DFT results

rev-vdW-DF2 predicts that an antiparallel bilayer of H-MoTe2 sliding from AbA BaB to AbA CbC stacking (sites lettered from the bottom, anions in capitals) (remark: not checked against measurements; sensitive to the choice of valence shells) has an interlayer binding energy (in AbA BaB stacking) of 23.90 meV/Å², a sliding barrier (out of AbA BaB stacking) of 47.61 meV per unit cell, a sliding barrier per area (out of AbA BaB stacking) of 4.429 meV/Å², a sliding barrier (out of AbA CbC stacking) of 3.10 meV per unit cell and a peak interlayer shear stress (out of AbA BaB stacking) of 818 MPa.
optB86b-vdW predicts that a stack of α-In2Se3 (fourfold side down), α-In2Se3 (fourfold side down) and α-In2Se3 (fourfold side up) (bottom to top) in AbBcA BcCaB CbAaC stacking (sites lettered from the bottom, anions in capitals) (remark: not checked against measurements; rough, as the gap is nearly or fully closed) has an interlayer binding energy (per interface) of 20.28 meV/Å², an electrostatic potential step (vacuum above minus below) of -665.0 mV and an out-of-plane 2D polarization (positive upward) of -5.888 pC/m.
optB86b-vdW predicts that monolayer MoS2 on a polar monolayer of α-In2Se3-type Al2Se3 (2×2 on √3×√3 cells, rotated by 30°, the polar layer strained to fit, the polar layer's dipole towards MoS2, which lies on its fourfold side) (remark: not checked against measurements) has an interlayer binding energy of 19.21 meV/Å², an interlayer spacing between the facing atomic planes of 3.410 Å and an electrostatic potential step (vacuum above minus below) of 1.679 V.
r2SCAN+rVV10 predicts that a MoS₂ monolayer on a polar CuInP₂S₆ monolayer (2×2 on 1×1 cells, the polar layer strained to fit, the polar layer's dipole towards MoS2, which lies on its side with the Cu) (remark: not checked against measurements) has an interlayer binding energy of 17.15 meV/Å², an interlayer spacing between the facing atomic planes of 3.290 Å, an electrostatic potential step (vacuum above minus below) of 0.453 V and an electron transfer from the polar layer to MoS2 of 2.15 ×10¹² cm⁻².
optB86b-vdW predicts that parallel bilayer MoSe₂ on the sliding pathway with initial state AbA BcB and final state AbA CaC (at +2% biaxial strain, sites lettered from the bottom, anions in capitals) (remark: not checked against measurements; sensitive to the choice of valence shells) has an interlayer binding energy of 24.70 meV/Å², a sliding barrier of 18.47 meV per unit cell, a sliding barrier per area of 1.893 meV/Å² and a peak interlayer shear stress of 495 MPa.
LDA gives 3-layer WS₂ with AbA BcB AbA stacking (sites lettered from the bottom, anions in capitals) (remark: not checked against measurements; the LDA lacks long-range dispersion) an interlayer binding energy (per interface) of 12.13 meV/Å².
r2SCAN+rVV10 predicts that a 5-layer stack of InSe in AbbA BccB AbbA BccB AbbA stacking (sites lettered from the bottom, anions in capitals) (remark: not checked against measurements) has an interlayer binding energy (per interface) of 14.89 meV/Å², an electrostatic potential step (vacuum above minus below) of 0.0 mV and an out-of-plane 2D polarization (positive upward) of 0.000 pC/m.
rev-vdW-DF2 gives an antiparallel bilayer of GaS sliding from AbbA BaaB to AbbA CbbC stacking (sites lettered from the bottom, anions in capitals) (remark: not checked against measurements; sensitive to the choice of valence shells) an interlayer binding energy (in AbbA CbbC stacking) of 15.73 meV/Å², a sliding barrier (out of AbbA CbbC stacking) of 13.21 meV per unit cell, a sliding barrier per area (out of AbbA CbbC stacking) of 1.177 meV/Å², a sliding barrier (out of AbbA BaaB stacking) of 12.60 meV per unit cell and a peak interlayer shear stress (out of AbbA CbbC stacking) of 295 MPa.
rev-vdW-DF2 predicts that a GaS/α-In₂Se₃ heterostructure (monolayer on polar monolayer) (2×2 on √3×√3 cells, rotated by 30°, the polar layer strained to fit, the polar layer's dipole towards GaS, which lies on its fourfold side) (remark: not checked against measurements) has an interlayer binding energy of 12.18 meV/Å², an interlayer spacing between the facing atomic planes of 3.390 Å and an electrostatic potential step (vacuum above minus below) of 1.160 V.
rev-vdW-DF2 predicts that an antiparallel bilayer of WSi2N4 sliding from AbBcBbA BaAcAaB to AbBcBbA CbBaBbC stacking (sites lettered from the bottom, anions in capitals) (remark: not checked against measurements; sensitive to the choice of valence shells) has an interlayer binding energy (in AbBcBbA BaAcAaB stacking) of 25.94 meV/Å², a sliding barrier (out of AbBcBbA BaAcAaB stacking) of 39.68 meV per unit cell, a sliding barrier per area (out of AbBcBbA BaAcAaB stacking) of 5.415 meV/Å², a sliding barrier (out of AbBcBbA CbBaBbC stacking) of 0.54 meV per unit cell and a peak interlayer shear stress (out of AbBcBbA BaAcAaB stacking) of 1118 MPa.
LDA predicts that a bilayer of WSSe (S-W-Se from the bottom) on WSe2 sliding from AbA BaB to AbA CbC stacking (sites lettered from the bottom, anions in capitals, strained to a common lattice) (remark: not checked against measurements; the LDA lacks long-range dispersion) has an interlayer binding energy (in AbA BaB stacking) of 13.21 meV/Å².
LDA gives antiparallel bilayer HfSe₂ sliding from AbC AcB to AbC BaC stacking (at +2% biaxial strain, sites lettered from the bottom, anions in capitals) (remark: not checked against measurements; the LDA lacks long-range dispersion) an interlayer binding energy of 11.00 meV/Å².
rev-vdW-DF2 predicts that monolayer WSe2 on a polar monolayer of α-In2Se3-type Ga2Se3 (2×2 on √3×√3 cells, rotated by 30°, the polar layer strained to fit, the polar layer's dipole towards WSe2, which lies on its fourfold side) (remark: not checked against measurements) has an interlayer binding energy of 15.49 meV/Å² and an interlayer spacing between the facing atomic planes of 3.480 Å.
LDA predicts that a 4-layer stack of MoS2 in AbA CaC AcA CaC stacking (sites lettered from the bottom, anions in capitals) (remark: not checked against measurements; the LDA lacks long-range dispersion) has an interlayer binding energy (per interface) of 12.81 meV/Å².
optB86b-vdW gives an antiparallel bilayer of CdI2-type PbCl2 on InSe sliding from AbbA BaC to AbbA CbA stacking (sites lettered from the bottom, anions in capitals, strained to a common lattice) (remark: not checked against measurements; sensitive to the choice of valence shells) an interlayer binding energy (in AbbA CbA stacking) of 15.75 meV/Å², a sliding barrier (out of AbbA CbA stacking) of 18.93 meV per unit cell, a sliding barrier per area (out of AbbA CbA stacking) of 1.309 meV/Å², a sliding barrier (out of AbbA BaC stacking) of 18.34 meV per unit cell and a peak interlayer shear stress (out of AbbA CbA stacking) of 287 MPa.
rev-vdW-DF2 predicts that a GaS monolayer on a polar CuInP₂S₆ monolayer (√3×√3 on 1×1 cells, rotated by 30°, the polar layer strained to fit, the polar layer's dipole towards GaS, which lies on its side with the Cu) (remark: not checked against measurements) has an interlayer binding energy of 17.24 meV/Å², an interlayer spacing between the facing atomic planes of 3.110 Å and an electrostatic potential step (vacuum above minus below) of 0.494 V.
LDA predicts that a parallel SnSe₂-on-ZrSe₂ heterobilayer sliding from the AbC AbC to the AbC BcA configuration (sites lettered from the bottom, anions in capitals, strained to a common lattice) (remark: not checked against measurements; the LDA lacks long-range dispersion) has an interlayer binding energy (in AbC AbC stacking) of 14.05 meV/Å².
LDA gives a 5-layer stack of BN in Ab Ca Ac Ca Ac stacking (sites lettered from the bottom, anions in capitals) (remark: not checked against measurements; the LDA lacks long-range dispersion) an interlayer binding energy (per interface) of 10.12 meV/Å².
optB86b-vdW predicts that monolayer SnSe2 on a polar monolayer of α-In2Se3-type In2S3 (1×1 on 1×1 cells, the polar layer strained to fit, the polar layer's dipole away from SnSe2, which lies on its sixfold side) (remark: not checked against measurements) has an interlayer binding energy of 20.55 meV/Å², an interlayer spacing between the facing atomic planes of 2.910 Å and an electrostatic potential step (vacuum above minus below) of -1.365 V.
rev-vdW-DF2 gives a MoSe₂ monolayer on a polar CuBiP₂Se₆ monolayer (2×2 on 1×1 cells, the polar layer strained to fit, the polar layer's dipole away from MoSe2, which lies on its side without the Cu) (remark: not checked against measurements) an interlayer binding energy of 17.53 meV/Å², an interlayer spacing between the facing atomic planes of 3.350 Å and an electrostatic potential step (vacuum above minus below) of -0.346 V.
r2SCAN+rVV10 gives a heterobilayer with GaSe-structured AlTe on top of polar α-In₂Se₃ (1×1 on 1×1 cells, the polar layer strained to fit, the polar layer's dipole towards GaSe-type AlTe, which lies on its fourfold side) (remark: not checked against measurements) an interlayer binding energy of 14.72 meV/Å², an interlayer spacing between the facing atomic planes of 3.300 Å, an electrostatic potential step (vacuum above minus below) of 1.440 V and an electron transfer from the polar layer to GaSe-type AlTe of -2.59 ×10¹² cm⁻².
optB86b-vdW gives a bilayer of MoSSe (S-Mo-Se from the bottom) on WSe2 sliding from AbA BaB to AbA CbC stacking (sites lettered from the bottom, anions in capitals, strained to a common lattice) (remark: not checked against measurements; sensitive to the choice of valence shells) an interlayer binding energy (in AbA BaB stacking) of 25.34 meV/Å², a sliding barrier (out of AbA BaB stacking) of 23.54 meV per unit cell, a sliding barrier per area (out of AbA BaB stacking) of 2.557 meV/Å², a sliding barrier (out of AbA CbC stacking) of 6.22 meV per unit cell and a peak interlayer shear stress (out of AbA BaB stacking) of 566 MPa.
r2SCAN+rVV10 predicts that monolayer H-MoTe2 on a polar monolayer of α-In2Se3 (2×2 on √3×√3 cells, rotated by 30°, the polar layer strained to fit, the polar layer's dipole away from H-MoTe2, which lies on its sixfold side) (remark: not checked against measurements; rough, as the gap is nearly or fully closed) has an interlayer binding energy of 15.58 meV/Å², an interlayer spacing between the facing atomic planes of 3.610 Å and an electron transfer from the polar layer to H-MoTe2 of -10.96 ×10¹² cm⁻².
LDA predicts that a parallel bilayer of Bi2Se3 on InSe sliding from AbbA BcAbC to AbbA CaBcA stacking (sites lettered from the bottom, anions in capitals, strained to a common lattice) (remark: not checked against measurements; the LDA lacks long-range dispersion) has an interlayer binding energy (in AbbA CaBcA stacking) of 12.66 meV/Å².
LDA gives an antiparallel PtSe₂-on-SnS₂ bilayer along the AbC AcB → AbC BaC sliding path (sites lettered from the bottom, anions in capitals, strained to a common lattice) (remark: not checked against measurements; rough, as the gap is nearly or fully closed; the LDA lacks long-range dispersion) an interlayer binding energy (in AbC AcB stacking) of 12.69 meV/Å².
LDA predicts that trilayer MoS₂–WS₂–WS₂ stacked AbA–BaB–AbA from the bottom up (sites lettered from the bottom, anions in capitals, strained to a common lattice) (remark: not checked against measurements; the LDA lacks long-range dispersion) has an interlayer binding energy (per interface) of 12.74 meV/Å².
optB86b-vdW gives antiparallel bilayer SnSe₂ sliding from AbC AcB to AbC BaC stacking (at -4% biaxial strain, sites lettered from the bottom, anions in capitals) (remark: not checked against measurements; sensitive to the choice of valence shells) an interlayer binding energy of 21.49 meV/Å², a sliding barrier of 17.91 meV per unit cell, a sliding barrier per area of 1.529 meV/Å² and a peak interlayer shear stress of 363 MPa.
r2SCAN+rVV10 predicts that single-layer WS₂ stacked on polar single-layer Al₂Se₃ with the α-In₂Se₃ structure (2×2 on √3×√3 cells, rotated by 30°, the polar layer strained to fit, the polar layer's dipole away from WS2, which lies on its sixfold side) (remark: not checked against measurements) has an interlayer binding energy of 15.57 meV/Å², an interlayer spacing between the facing atomic planes of 3.490 Å, an electrostatic potential step (vacuum above minus below) of -2.054 V and an electron transfer from the polar layer to WS2 of 1.36 ×10¹² cm⁻².
optB86b-vdW gives monolayer H-MoTe2 on a polar monolayer of α-In2Se3-type Ga2S3 (1×1 on 1×1 cells, the polar layer strained to fit, the polar layer's dipole towards H-MoTe2, which lies on its fourfold side) (remark: not checked against measurements) an interlayer binding energy of 22.19 meV/Å², an interlayer spacing between the facing atomic planes of 3.300 Å and an electrostatic potential step (vacuum above minus below) of 1.470 V.
rev-vdW-DF2 predicts that a bilayer of MoSSe (S-Mo-Se from the bottom) on MoSSe (Se-Mo-S from the bottom) sliding from AbA BcB to AbA CaC stacking (sites lettered from the bottom, anions in capitals) (remark: not checked against measurements; sensitive to the choice of valence shells) has an interlayer binding energy of 22.72 meV/Å², a sliding barrier of 17.74 meV per unit cell, a sliding barrier per area of 1.966 meV/Å² and a peak interlayer shear stress of 534 MPa.
r2SCAN+rVV10 gives 3-layer WSe₂ with AbA BcB AbA stacking (sites lettered from the bottom, anions in capitals) (remark: not checked against measurements) an interlayer binding energy (per interface) of 21.64 meV/Å².
LDA predicts that a stack of MoSe2, WSe2 and WSe2 (bottom to top) in AbA BcB AbA stacking (sites lettered from the bottom, anions in capitals, strained to a common lattice) (remark: not checked against measurements; the LDA lacks long-range dispersion) has an interlayer binding energy (per interface) of 12.54 meV/Å².